formula  case  theory  remark  ¹¹⁵In NMR quadrupolar coupling parameter C_Q [MHz]  quadrupole asymmetry parameter η
reduced-density amorphous InGaZnO4 (ρ = 5.53 g cm⁻³)  In atom (bonded to 5 O at 2.06 to 2.26 Å), defect-free quenched configuration #1  r2SCAN  such values missed their lab check, which had only other elements; a learned potential made the glass  -152  0.38